{"compound": "orthorhombic HfSi₂ (hafnium disilicide)", "space_group": "Cmcm, #63", "system": "N-vacancy pair (Nᵢ–V(Hf))", "method": "r2SCAN + defect scattering theory", "remark": "not checked against measurements", "direction-averaged residual resistivity per atomic percent in the dilute limit [μΩ cm per at.%]": 78.2, "dilute-limit defect resistivity per at.% for current along a [μΩ cm per at.%]": 53.4, "residual resistivity increase per at.% of defects along [010], dilute limit [μΩ cm per at.%]": 129, "specific residual resistivity along the c axis (dilute limit) [μΩ cm per at.%]": 52.2}
{"compound": "HfN", "space_group": "Fm-3m", "system": "free-standing 0.23 nm thick (100) film, 1 atomic layer", "method": "r2SCAN", "remark": "magnetic here, unlike the bulk, perhaps spuriously; functionals differ widely on its moments; another spin state competes", "max. site magnetic moment [μB]": 0.46, "lowest signed atom-resolved magnetic moment (positive along the largest moment) [μB]": -0.03, "net magnetic moment per 2-atom cell (sum of atomic moments) [μB]": 0.43}
{"compound": "diamond-cubic germanium", "space_group": "Fd3̄m, #227", "system": "In-vacancy complex (In(Ge)–V(Ge)), at the measured lattice, charge -1, atom: Ge with 3 Ge at 2.46 to 2.49 Å and 1 In at 2.83 Å, 2.2 Å from the defect", "method": "HSE06 ΔSCF on r2SCAN geometries", "remark": "such values missed their lab check; the ground state's spin is unsure; one k-point can split like atoms by about 0.3 eV", "Ge 2p binding energy shift with respect to the pristine bulk [eV]": -0.79}
{"compound": "reaction Rh(hfac)(CO)2* → Rh(CO)2* + hfac* on Rh(211) precovered with 4.5 Si per nm²", "system": "1.78 nm² cell, hfac: hexafluoroacetylacetonate", "method": "harmonic transition-state theory on optB88-vdW//rev-vdW-DF2", "remark": "the same calculation in rev-vdW-DF2 missed its lab check on clean surfaces' barriers; DFT didn't follow the whole path; may be too fast, as any rise to the separated fragments isn't counted", "base-10 logarithm of the forward reaction rate constant in s⁻¹ at 200 °C": 8.2, "base-10 logarithm of the forward reaction rate constant in s⁻¹ at 300 °C": 9.0, "base-10 logarithm of the forward reaction rate constant in s⁻¹ at 400 °C": 9.6, "log10 of the reactive sticking probability at 300 °C": 0.0}
{"compound": "clean Ge(001)-(2×1) under −3.0% biaxial strain", "system": "neutral Te atom on Ge's site, surface cell area 1.20 nm²", "method": "RPBE//r2SCAN+rVV10", "remark": "r2SCAN+rVV10 missed its lab check; includes a rearrangement of the surface; may include the trapping of the dopant's carrier", "segregation energy from the ninth to the top atomic layer, negative if favourable [eV]": -3.14, "segregation energy from layer 9 to layer 4 (beneath a dimer row), negative if favorable [eV]": -1.27}
{"compound": "H-terminated Si(100)-(2×1) (one H per dimer atom)", "system": "Mo atom (in Cl4HMo; bonded to H and 4 Cl) of reacted MoOCl4 (split into Cl4Mo (on H) and O (on Si)), coverage 0.85 × 10¹⁴ cm⁻²", "method": "PBEsol ΔSCF on r2SCAN+rVV10 geometries", "remark": "its lab check passed, but had no case like this; its calibration, in a metal, may not carry over; other products may be lower; less sure, as electrons probably drifted into a level that the hole pulls down; about the mean of a spin-split line; less sure for a transition metal in a compound", "E_B(Mo 3d5/2) (adsorbate-free surface E_vac = 0, calibrated to one experimental line) [eV]": 234.91}
{"compound": "amorphous In-Zn mixed oxide with a molar In-to-Zn ratio of 2:1", "system": "O atom (bonded to 2 In and 1 Zn; 3.04 Å from the defect) at an O vacancy holding two H (charge +2; as one H on metal and a hydroxyl; the missing O was bonded to 2 In and 2 Zn; nearest metals Zn at 2.2 Å, In at 2.2 Å, Zn at 2.3 Å, In at 2.6 Å and In at 2.9 Å)", "method": "r2SCAN", "remark": "such values missed their lab check; a learned potential made the glass; includes a lasting rearrangement of the glass", "¹⁷O quadrupolar coupling constant C_Q [MHz]": 5.38, "asymmetry η_Q of the quadrupole coupling tensor": 0.61}
{"compound": "tetragonal HfSiO₄ (hafnium(IV) silicate)", "space_group": "I4₁/amd, #141", "system": "Pt dopant on a Hf site (Pt(Hf))", "method": "HSE06", "distance between Pt and its nearest neighbor O in the -1 charge state [angstrom]": 2.03, "off-centre displacement of the Pt atom at charge -1 [angstrom]": 0.39, "distance between Pt and its nearest neighbor O in the -2 charge state [angstrom]": 2.09, "off-centre displacement of the Pt atom at charge -2 [angstrom]": 0.00, "distance between Pt and its nearest neighbor O in the -4 charge state [angstrom]": 1.94, "off-centre displacement of the Pt atom at charge -4 [angstrom]": 1.52}
{"compound": "bixbyite indium sesquioxide", "space_group": "Ia3̄, #206", "system": "Bi dopant on an In site (Bi(In)), charge +1, spin 1/2, on the In site with 6 O at a mean 2.19 Å, about C2 symmetry, nucleus: Bi with 6 O at 2.17 to 2.25 Å, part of the defect and with the most spin", "method": "PBEsol on HSE06 geometries", "integrated spin magnetization in the atom's Voronoi volume [electrons]": 0.159}
{"compound": "amorphous HfO2 on amorphous In3GaZn2O8", "system": "N on O's site with added H (charge 0; 0.9 Å into the amorphous In3GaZn2O8 from the interface; nearest its centre are H at 0.5 Å, N at 0.5 Å and Ga at 2.0 Å) in a stack", "method": "PBEsol on HSE06 geometries", "remark": "atoms' shifts narrowly missed their lab check; one small model of the interface", "initial-state contribution to the defect-induced Ga 2p binding-energy shift of an atom 2.0 Å from the defect's center [eV]": 0.05, "initial-state contribution to the defect-induced Zn 2p binding-energy shift of an atom 2.1 Å from the defect's center [eV]": 0.05, "initial-state contribution to the defect-induced Hf 4f binding-energy shift of an atom 2.4 Å from the defect's center [eV]": 0.01, "initial-state contribution to the defect-induced O 1s binding-energy shift of an atom 2.5 Å from the defect's center [eV]": -0.01, "initial-state contribution to the defect-induced O 1s binding-energy shift of an atom 2.6 Å from the defect's center [eV]": -0.06, "initial-state contribution to the defect-induced O 1s binding-energy shift of an atom 2.9 Å from the defect's center [eV]": 0.06}
{"compound": "wurtzite gallium mononitride", "system": "Cd-Mn pair (Cd(Ga)–Mn(Ga)), charge -1, spin 2, about Cs symmetry, nucleus: Ga with 4 N at 1.92 to 1.96 Å, 3.2 Å from the atom with the most spin, mean of 2 alike", "method": "DD-PBE0 on HSE06 geometries", "C_Q(⁶⁹Ga) [MHz]": -4.71, "integrated spin magnetization in the atom's Voronoi volume [electrons]": 0.012}
{"compound": "gaseous NbF5(NCMe)", "system": "name: (acetonitrile)pentafluoroniobium", "method": "PBE0-D3(BJ)//ωB97X-D3(BJ)", "remark": "not checked against measurements; the ion may have a lower form", "adiabatic EA (anion relaxes to weakly associated fragments) [eV]": 1.51}
{"compound": "amorphous In-Ga mixed oxide with a molar In-to-Ga ratio of 2:1", "system": "In atom (bonded to 6 O at 2.03 to 2.57 Å), non-defective cell, melt-quench realization 8", "method": "r2SCAN", "remark": "such values missed their lab check, which had only other elements; a learned potential made the glass", "¹¹⁵In C_Q [MHz]": -388, "asymmetry η_Q of the quadrupole coupling tensor": 0.12}
{"compound": "Hf₀.₅Zr₀.₅O₂:Sc (Pca2₁, 12.5% cation-site substitution, 3.12% of O sites vacant for charge balance)", "system": "ε_xx = ε_yy = +2% referred to the polar phase's (001) plane, this phase's own lowest-energy orientation, one SQS realization, Hf₁₄Zr₁₄Sc₄O₆₂", "method": "r2SCAN", "remark": "not checked against measurements", "minimum pseudocubic lattice parameter [angstrom]": 5.003, "second-longest pseudocubic lattice parameter [angstrom]": 5.155, "largest of the three pseudocubic cell lengths [angstrom]": 5.339}
{"compound": "non-centrosymmetric orthorhombic Pca21 ZrO₂ co-substituted with N on 1.56% of the anion positions and Cl on 1.56% of the anion positions", "system": "fully relaxed Zr₃₂O₆₂NCl supercell", "method": "PBEsol", "remark": "not checked against measurements", "a [angstrom]": 5.272, "cell parameter b [angstrom]": 5.068, "c [angstrom]": 5.087}
{"compound": "beta-Ga2O3", "space_group": "C2/m", "system": "Mo on Ga's site, charge 0, spin 3/2, on the Ga site with 6 O at a mean 2.00 Å, about Cs symmetry, nucleus: Ga with 4 O at 1.82 to 1.86 Å, 3.4 Å from the atom with the most spin, mean of 2 alike", "method": "DD-PBE0 on HSE06 geometries", "C_Q(⁶⁹Ga) [MHz]": 18.6, "integrated spin magnetization in the atom's Voronoi volume [electrons]": 0.004}
{"compound": "reaction NH* → H* + N* on Al/Co-terminated CoAl(110) precovered with 6.6 Al(CH3) per nm²", "system": "0.91 nm² surface supercell", "method": "r2SCAN+rVV10//rev-vdW-DF2", "remark": "the same calculation in rev-vdW-DF2 missed its lab check on clean surfaces' barriers; the barrier may be too high, as the path starts above the reactants' lowest state; the layer rearranges into a higher form than its reference, and a lower one may exist; the slab's lower magnetic state isn't used", "reverse activation energy relative to the separately adsorbed products [eV]": 1.55, "coverage-induced shift of the transition-state energy from its clean-surface value, both relative to the gas phase [eV]": 0.98}
{"compound": "amorphous In-Ga-Zn oxide (In:Ga:Zn = 5:1:3)", "system": "O atom (of a hydroxyl; neighbours Zn at 2.04 Å (which has 4 O), Zn at 2.04 Å (4 O), In at 2.26 Å (6 O); H at 0.978 Å; 0.98 Å from the defect) at interstitial H (charge -1; as a hydroxyl; nearest metals Zn at 2.6 Å, In at 2.6 Å, Ga at 2.6 Å, Zn at 2.6 Å and Ga at 2.7 Å)", "method": "r2SCAN", "remark": "not checked against measurements; a learned potential made the glass; it may ionize in a larger cell; metals trap two of the electrons, and in HSE06 such forms are almost never as stable as charge +1; includes a lasting rearrangement of the glass; without the cell's charged background, about 0.2 eV higher per unit of positive charge; with the core hole its sign may differ", "initial-state contribution to the O 1s binding energy shift from the average over O atoms in the defect-free film [eV]": 0.47, "initial-state O 1s core-level binding energy shift relative to the same atom in the defect-free structure [eV]": 0.23}
{"compound": "a Si dangling bond (backed by two Si and one O) near the interface of HfO2 on Si(001)", "system": "0.4 Å into the Si from interface 1, the upper (001) face of Si against HfO2, total charge 0, reaction: Si-H + NH3 → Si-NH2 + H2", "method": "RPBE", "remark": "one path at one site in one model; not checked against measurements", "E_a (forward) [eV]": 1.30}
{"compound": "hexagonal La₂O₃(0001), initially bare, with 7.5 O per nm² each replaced by 2 F", "system": "surface unit cell of 1.20 nm²", "method": "r2SCAN+rVV10", "remark": "a rebuilt layer, which a real surface needn't reach; from a provisional projection", "⟨ICOHP⟩ of intact La–O back bonds, before modification, surface La sites taking up 3 added F [eV]": -3.70, "average La-O back-bond ICOHP after surface modification (unbroken bonds, surface La with 3 added F) [eV]": -3.67}
{"compound": "zinc blende gallium monophosphide", "space_group": "F4̄3m, #216", "system": "Ni dopant on a Ga site (Ni(Ga)), net magnetization 2 μB (q = -1), 1 μB (q = -2)", "method": "HISS + one-dimensional multiphonon theory with HSE06 coupling", "remark": "other routes probably dominate; such values missed their lab check badly, and real capture can be far faster", "electron capture cross-section σ_n at 300 K via direct multiphonon emission, defect charge q = -1 before capture [cm²]": 9.2e-23}
{"compound": "HF-mediated Si–O bond cleavage of Si(OH)₃-OH in water", "system": "associative pathway, 4 additional explicit waters, etchant concentration 1 mol/L", "method": "B3LYP-D4/C-PCM", "remark": "this method missed its lab check", "Gibbs energy change at 25 °C on going from the structure at the foot of the ωB97M-V barrier to the one at its top [kJ mol⁻¹]": 58.7}
{"compound": "Cl-doped ZnSe (F-43m, 6.25% of Se sites substituted, 1.4×10²¹ cm⁻³)", "system": "periodic charge-neutral doping, pristine r2SCAN lattice constants, SOC not included", "method": "HSE06 on r2SCAN geometries", "remark": "this method missed its lab check; the sampled k-points may miss some valleys", "upward shift of the absorption onset energy (pristine host, same electron density, uniform neutralising background) [eV]": 1.495, "electron optical effective mass (undoped host, same electron concentration, jellium background) [m_0]": 0.388, "bare plasma frequency ω_p of the dopant-free host with equally many electrons in jellium [eV]": 2.21}
{"compound": "SiH2Cl adsorbed on Ni-terminated δ-Ni2Si(100) (axes b < a < c) precovered with 22.9 Ni per nm²", "system": "1.05 nm² surface supercell", "method": "rev-vdW-DF2", "total net Bader charge summed over the adsorbate atoms [e]": -0.03, "ΔΦ (after minus before adsorption) [eV]": 0.10, "highest-frequency harmonic mode of the adsorbate [cm-1]": 1504}